First-principles data

RhGe (100) (space group Pnma, no. 62), t<sub>film</sub> = 5.7 Å by DFT (PBEsol) => ⟨d<sub>NN</sub>⟩ 2.427 angstrom, separation of the film's two opposite outermost atomic planes 4.837 angstrom, shortest nearest-neighbor distance 2.417 angstrom
NbSiC2 (space group P63mc), (10-10) surface, 11.0 Å film by DFT (LDA) => ⟨d<sub>NN</sub>⟩ 1.904 angstrom, separation of the film's two opposite outermost atomic planes 10.55 angstrom, shortest nearest-neighbor distance 1.793 angstrom
WC-type MoC (11-20), t<sub>film</sub> = 7.3 Å by DFT (PBE) => ⟨d<sub>NN</sub>⟩ 2.115 angstrom, separation of the film's two opposite outermost atomic planes 5.643 angstrom, shortest nearest-neighbor distance 2.030 angstrom
B20 NiSi (001), t<sub>film</sub> = 4.5 Å by DFT (PBE) => ⟨d<sub>NN</sub>⟩ 2.300 angstrom, separation of the film's two opposite outermost atomic planes 2.853 angstrom, shortest nearest-neighbor distance 2.282 angstrom
Ge2STe (space group R3m), (11-20) surface, 10.0 Å film by DFT (PBEsol) => ⟨d<sub>NN</sub>⟩ 2.505 angstrom, separation of the film's two opposite outermost atomic planes 8.172 angstrom
PtNiGe (100) (space group Pmmn, no. 59), t<sub>film</sub> = 4.2 Å by DFT (PBEsol) => ⟨d<sub>NN</sub>⟩ 2.358 angstrom, separation of the film's two opposite outermost atomic planes 3.337 angstrom, shortest nearest-neighbor distance 2.296 angstrom
CSi<sub>2</sub> (11-20) (space group P3m1, no. 156), t<sub>film</sub> = 4.8 Å by DFT (PBEsol) => ⟨d<sub>NN</sub>⟩ 1.930 angstrom, separation of the film's two opposite outermost atomic planes 4.464 angstrom, shortest nearest-neighbor distance 1.795 angstrom
Cu<sub>3</sub>Al<sub>4</sub> (100) (space group C2/m, no. 12), t<sub>film</sub> = 13.1 Å by DFT (PBE) => ⟨d<sub>NN</sub>⟩ 2.588 angstrom, separation of the film's two opposite outermost atomic planes 12.41 angstrom, shortest nearest-neighbor distance 2.525 angstrom
FeNiB<sub>2</sub> (010) (space group Amm2, no. 38), t<sub>film</sub> = 4.3 Å by DFT (PBEsol) => ⟨d<sub>NN</sub>⟩ 1.925 angstrom, separation of the film's two opposite outermost atomic planes 2.852 angstrom, shortest nearest-neighbor distance 1.763 angstrom
Ta<sub>2</sub>VC<sub>3</sub> (001) (space group Immm, no. 71), t<sub>film</sub> = 9.3 Å by DFT (PBE) => ⟨d<sub>NN</sub>⟩ 2.123 angstrom, separation of the film's two opposite outermost atomic planes 7.733 angstrom, shortest nearest-neighbor distance 2.077 angstrom
LaPd2Zn (space group P63/mmc), (10-10) surface, 3.8 Å film by DFT (PBEsol) => ⟨d<sub>NN</sub>⟩ 2.591 angstrom, separation of the film's two opposite outermost atomic planes 2.504 angstrom, shortest nearest-neighbor distance 2.588 angstrom
PdPt<sub>5</sub>Ge<sub>3</sub> (010) (space group Amm2, no. 38), t<sub>film</sub> = 11.8 Å by DFT (PBEsol) => ⟨d<sub>NN</sub>⟩ 2.482 angstrom, separation of the film's two opposite outermost atomic planes 9.941 angstrom, shortest nearest-neighbor distance 2.368 angstrom
CdZnF<sub>4</sub> (100) (space group Cmmm, no. 65), t<sub>film</sub> = 13.9 Å by DFT (PBEsol) => ⟨d<sub>NN</sub>⟩ 2.049 angstrom, separation of the film's two opposite outermost atomic planes 13.48 angstrom, shortest nearest-neighbor distance 1.957 angstrom
HfZrN (010) (space group Cmmm, no. 65), t<sub>film</sub> = 11.5 Å by DFT (PBE) => ⟨d<sub>NN</sub>⟩ 2.227 angstrom, separation of the film's two opposite outermost atomic planes 10.50 angstrom, shortest nearest-neighbor distance 2.189 angstrom
MgCdHgTe<sub>3</sub> (010) (space group Imm2, no. 44), t<sub>film</sub> = 9.2 Å by DFT (r2SCAN) => ⟨d<sub>NN</sub>⟩ 2.775 angstrom, separation of the film's two opposite outermost atomic planes 7.456 angstrom, shortest nearest-neighbor distance 2.739 angstrom
WMo (001) (space group P2<sub>1</sub>/m, no. 11), t<sub>film</sub> = 10.4 Å by DFT (PBE) => ⟨d<sub>NN</sub>⟩ 2.621 angstrom, separation of the film's two opposite outermost atomic planes 8.708 angstrom, shortest nearest-neighbor distance 2.549 angstrom